DFT results

C-type Y₂O₃, complex formed by the O vacancy and Y-site Si (V_O–Si_Y), charge 0, spin 1/2, on the Y site with 6 O at a mean 2.28 Å, about C1 symmetry, nucleus: Y with 5 O at 2.21 to 2.32 Å, 3.22 Å from the atom with the most spin by r²SCAN on HSE06 geometries (remark: this charge is never the stable one; the isotropic part lacks core polarization) => isotropic hyperfine constant a of yttrium-89 6.19 MHz, anisotropic ⁸⁹Y hyperfine parameter b (A∥ = a + 2b) -1.78 MHz
monoclinic ZrO2 [P21/c], Ta on Zr's site next to Y on Zr's site, charge +1, spin 1/2, about C1 symmetry, nucleus: Y with 7 O at 2.18 to 2.36 Å, part of the defect, 2.36 Å from the atom with the most spin by HSE06 (remark: the isotropic part lacks core polarization) => isotropic hyperfine constant a of yttrium-89 3.38 MHz, anisotropic ⁸⁹Y hyperfine parameter b (A∥ = a + 2b) 0.12 MHz
monoclinic HfO₂, complex formed by Hf-site Y and Hf-site Sc (Y_Hf–Sc_Hf), charge -1, spin 1/2, about C1 symmetry, nucleus: Y with 7 O at 2.18 to 2.37 Å, part of the defect, 3.63 Å from the atom with the most spin by r²SCAN on HSE06 geometries (remark: this charge is never the stable one; the isotropic part lacks core polarization) => isotropic hyperfine constant a of yttrium-89 0.87 MHz, anisotropic ⁸⁹Y hyperfine parameter b (A∥ = a + 2b) 0.06 MHz